MnS2(001) surface (space group Pa-3), 10.9 Å thick by PBEsol -> magnetic moment 0.64 Bohr magnetons per atom
VWNb2O8(010) surface (space group Cmm2), 3.4 Å thick by r2SCAN (remark: not the ground state) -> magnetic moment 0.16 Bohr magnetons per atom
Cu3AgCo (space group Imm2) by PBEsol -> magnetic moment 0.31 Bohr magnetons per atom
CoAl4 (space group R-3m) by PW91 -> magnetic moment 0.11 Bohr magnetons per atom
CrSbS3 (space group P3m1), sheet, 3 layers by LDA -> magnetic moment 0.59 Bohr magnetons per atom
VSnSe4 (space group P2/m) by PBE+D3(BJ) -> magnetic moment 0.14 Bohr magnetons per atom
AlCo(10-10) surface (space group R-3m), 4.6 Å thick by PBE -> magnetic moment 0.40 Bohr magnetons per atom
alpha-VSr2O4 (space group I4/mmm) by HSE06 -> magnetic moment 0.14 Bohr magnetons per atom
RuTiO4(010) surface (space group Cmmm), 13.2 Å thick by HSE06 -> magnetic moment 0.33 Bohr magnetons per atom
MnSbSe2I (space group C2/m) by SCAN -> magnetic moment 1.00 Bohr magnetons per atom
NbN, (10-10) slab, approx. thickness 8 Å, Mo instead of the outermost Nb by PW91 -> magnetic moment 0.20 Bohr magnetons per atom
FeCrTe2(11-20) surface (space group P-3m1), 6.0 Å thick by PBEsol (remark: doubtful) -> magnetic moment 1.22 Bohr magnetons per atom
Ni2Co3Gd (space group P6/mmm) by r2SCAN -> magnetic moment 2.10 Bohr magnetons per atom
Co2Fe, (001) slab, ~8 Å slab cut parallel to {0001} of the hexagonal parent structure, with Ru occupying the outermost Fe sites by r2SCAN -> magnetic moment 1.72 Bohr magnetons per atom
VHfS4 (space group C2/m), two-dimensional crystal, N = 2 layers by PBEsol -> magnetic moment 0.17 Bohr magnetons per atom
tetrataenite (FeNi), (110) facet, 7.0 Å thick by PBEsol -> magnetic moment 1.72 Bohr magnetons per atom